Computed values

Pd$_{6}$C in C2/c; r2SCAN; net spin moment 0.00 μ_B/atom
Sc$_{2}$NiAl$_{4}$Si$_{2}$ in I4/mmm; r²SCAN+rVV10; net spin moment 0.00 μ_B/atom
Co$_{2}$Ni$_{6}$Cu$_{3}$ in R$\bar{3}$m; r2SCAN (remark: the magnetic order is undecided); net spin moment 0.66 μ_B/atom
Cu2BeSnS4 in I-42m; r²SCAN+rVV10; net spin moment 0.00 μ_B/atom